Simulation summary

Formula & Symmetry & Case & Functional & Remark & Result \\
\hline
C & #227 & manganese at a substitutional site, -1 charge state, 1 × 10²⁰ defects per cm³, at 300 K within the relaxation time approximation, excluding scattering by free carriers & PBEsol (partly with r²SCAN force constants) + T-matrix and Boltzmann transport & the same calculation in r2SCAN missed its lab check on dopants that give free carriers; from a small supercell, whose images affect the defect strongly & phonon frequency at 50% cumulative lattice thermal conductivity 5.5 THz; phonon mean free path Λ corresponding to a normalized cumulative thermal conductivity of 50% 860 nm \\
zinc-blende GaP & F-43m & H on P's site, charge +2, H relaxed off the site, no free-carrier scattering, 1e20 defects/cm³, 300 K, relaxation-time approximation & HSE06 (partly with r²SCAN force constants) + T-matrix and Boltzmann transport & the same calculation in r2SCAN missed its lab check on dopants that give free carriers; the defect's scattering is probably a little low; rough, as an atom is too loosely held to be harmonic & phonon frequency at 50% cumulative lattice thermal conductivity 1.1 THz; phonon mean free path Λ corresponding to a normalized cumulative thermal conductivity of 50% 530 nm \\
rutile tin(IV) oxide & P42/mnm, #136 & lithium substitutional on tin (Li(Sn)), defect charge -3, conc. 1E20 cm-3, temp. 300 K, relaxation-time approx., w/o free-carrier scattering & PBEsol (partly with r²SCAN force constants) + T-matrix and Boltzmann transport & the same calculation in r2SCAN missed its lab check on dopants that give free carriers; the defect's scattering is probably a little low & phonon frequency at 50% cumulative lattice thermal conductivity 2.3 THz; phonon mean free path Λ corresponding to a normalized cumulative thermal conductivity of 50% 58 nm \\
zinc-blende InP & F-43m & Sc on In's site, neutral, 1e20 defects/cm³, 300 K, relaxation-time approximation & r²SCAN + T-matrix and Boltzmann transport & this method missed its lab check & phonon frequency at 50% cumulative lattice thermal conductivity 1.2 THz; phonon mean free path Λ corresponding to a normalized cumulative thermal conductivity of 50% 400 nm \\
3C-carborundum & - & cobalt substitutional on carbon (Co(C)), q = +1, Co relaxed off-site to a vacancy–interstitial-like geometry, no electron–phonon scattering, defect density 1e20 cm⁻³, T = 300 K, relaxation time approximation & HSE06 (partly with r²SCAN force constants) + T-matrix and Boltzmann transport & the same calculation in r2SCAN missed its lab check on dopants that give free carriers; the defect's scattering is probably a little low; may not be converged in the phonon mesh; from a small supercell, whose images affect the defect strongly; rough, as a distortion around the defect is nearly unstable & phonon frequency at 50% cumulative lattice thermal conductivity 2.6 THz; phonon mean free path Λ corresponding to a normalized cumulative thermal conductivity of 50% 430 nm \\
wurtzite aluminium nitride & P63mc, #186 & boron interstitial (B(i)), defect charge +3, conc. 1E20 cm-3, temp. 300 K, relaxation-time approx., w/o free-carrier scattering & PBEsol (partly with r²SCAN force constants) + T-matrix and Boltzmann transport & the same calculation in r2SCAN missed its lab check on dopants that give free carriers; the defect's scattering is probably a little low; from a small supercell, whose images affect the defect strongly & phonon frequency at 50% cumulative lattice thermal conductivity 2.8 THz; phonon mean free path Λ corresponding to a normalized cumulative thermal conductivity of 50% 650 nm \\
zinc-blende GaAs & F-43m & B on As's site, charge -2, no free-carrier scattering, 1e20 defects/cm³, 300 K, relaxation-time approximation & PBEsol (partly with r²SCAN force constants) + T-matrix and Boltzmann transport & the same calculation in r2SCAN missed its lab check on dopants that give free carriers; the defect's scattering is probably a little low & phonon frequency at 50% cumulative lattice thermal conductivity 1.4 THz; phonon mean free path Λ corresponding to a normalized cumulative thermal conductivity of 50% 260 nm \\
corundum (aluminum(III) oxide) & - & lithium substitutional on aluminum (Li(Al)), defect charge -2, conc. 1E20 cm-3, temp. 300 K, relaxation-time approx., w/o free-carrier scattering & PBEsol (partly with r²SCAN force constants) + T-matrix and Boltzmann transport & the same calculation in r2SCAN missed its lab check on dopants that give free carriers; the defect's scattering is probably a little low & phonon frequency at 50% cumulative lattice thermal conductivity 4.4 THz; phonon mean free path Λ corresponding to a normalized cumulative thermal conductivity of 50% 57 nm \\
α-gallium sesquioxide & R-3c, #167 & tantalum substitutional on gallium (Ta(Ga)), defect charge +2, conc. 1E20 cm-3, temp. 300 K, relaxation-time approx., w/o free-carrier scattering & HSE06 (partly with r²SCAN force constants) + T-matrix and Boltzmann transport & the same calculation in r2SCAN missed its lab check on dopants that give free carriers; the defect's scattering is probably a little low & phonon frequency at 50% cumulative lattice thermal conductivity 2.3 THz; phonon mean free path Λ corresponding to a normalized cumulative thermal conductivity of 50% 53 nm \\
cubic aluminium antimonide & F-43m, #216 & silicon substitutional on antimony (Si(Sb)), defect charge -1, conc. 1E20 cm-3, temp. 300 K, relaxation-time approx., w/o free-carrier scattering & HSE06 (partly with r²SCAN force constants) + T-matrix and Boltzmann transport & the same calculation in r2SCAN missed its lab check on dopants that give free carriers; the defect's scattering is probably a little low & phonon frequency at 50% cumulative lattice thermal conductivity 1.3 THz; phonon mean free path Λ corresponding to a normalized cumulative thermal conductivity of 50% 430 nm \\
wurtzite gallium mononitride & - & scandium substitutional on gallium (Sc(Ga)), neutral defects, 1 × 10²⁰ cm⁻³, 300 K, RTA & r²SCAN + T-matrix and Boltzmann transport & this method missed its lab check & phonon frequency at 50% cumulative lattice thermal conductivity 2.9 THz; phonon mean free path Λ corresponding to a normalized cumulative thermal conductivity of 50% 360 nm \\
zincblende GeSi & - & platinum substitutional on germanium (Pt(Ge)), chemically ordered cell with 1 × 10²⁰ neutral defects per cm³, at 300 K within the relaxation time approximation & r²SCAN + T-matrix and Boltzmann transport & this method missed its lab check; rough, as its electronic state depends on the k-points; the real, disordered material conducts heat much less well; rough, as an atom is too loosely held to be harmonic & phonon frequency at 50% cumulative lattice thermal conductivity 3.4 THz; phonon mean free path Λ corresponding to a normalized cumulative thermal conductivity of 50% 30 nm \\
cubic magnesium monoxide & Fm-3m, #225 & carbon substitutional on oxygen (C(O)), charge q = 0, 2S = 2, n_def = 1×10²⁰ cm⁻³, T = 300 K, BTE-RTA & r²SCAN + T-matrix and Boltzmann transport & this method missed its lab check; leaves out scattering by the defect's spin or reorientation; the change in the bonds probably reaches beyond the atoms calculated & phonon frequency at 50% cumulative lattice thermal conductivity 6.1 THz; phonon mean free path Λ corresponding to a normalized cumulative thermal conductivity of 50% 32 nm \\
rhombohedral IGZO & R3m, #160 & RTA solution for an ordered approximant at T = 300 K & r²SCAN + Boltzmann transport (3- and 4-phonon and isotope scattering) & the real, disordered material conducts heat much less well & phonon frequency at 10% cumulative lattice thermal conductivity 0.46 THz; phonon frequency at 50% cumulative lattice thermal conductivity 1.8 THz; phonon frequency at 90% cumulative lattice thermal conductivity 5.0 THz \\
beta-Si3N4 & P63/m & interstitial H, charge +1, no free-carrier scattering, 1e20 defects/cm³, 300 K, relaxation-time approximation & PBEsol (partly with r²SCAN force constants) + T-matrix and Boltzmann transport & the same calculation in r2SCAN missed its lab check on dopants that give free carriers; the defect's scattering is probably a little low; this method makes the pure crystal's conductivity far too high & phonon frequency at 50% cumulative lattice thermal conductivity 4.5 THz; phonon mean free path Λ corresponding to a normalized cumulative thermal conductivity of 50% 230 nm \\
diamond cubic Si & Fd-3m & Se on Si's site, charge +1, 1 unpaired electron, no free-carrier scattering, 1e20 defects/cm³, 300 K, relaxation-time approximation & PBEsol (partly with r²SCAN force constants) + T-matrix and Boltzmann transport & the same calculation in r2SCAN missed its lab check on dopants that give free carriers; leaves out scattering by the defect's spin or reorientation; from a small supercell, whose images affect the defect strongly & phonon frequency at 50% cumulative lattice thermal conductivity 1.4 THz; phonon mean free path Λ corresponding to a normalized cumulative thermal conductivity of 50% 1600 nm \\